DFT results

KMgAlSb2 (C2/m) by r2SCAN+rVV10 shifted to the HSE06 gap => refractive index at 53° from [001] at a wavelength of 589 nm 3.39, RI at 589 nm (along b) 3.55, refractive index at 589 nm for light polarized at 20° to a 3.75